Computed values

HSE06 (partly with r²SCAN force constants) + T-matrix and Boltzmann transport predicts that a Ni interstitial defect (Ni_{i}) in 3C-CSi (F-43m, #216) (uncharged) (remark: the same calculation in r2SCAN missed its lab check; may not be converged in the phonon mesh) has a κL at 300 K with 1 × 10¹⁷ defects/cm³ of 538 W/(m K), a κ_lat(300 K) at a defect concentration of 1×10¹⁸ cm⁻³ of 514 W/(m K), a phononic thermal conductivity at 300 K with 1 × 10¹⁹ defects per cubic centimetre of 422 W/(m K), a kph (300 K, defect conc. 1e20 cm⁻³) of 245 W/(m K) and a kL (300 K, defect conc. 1e21 cm⁻³) of 92.4 W/(m K).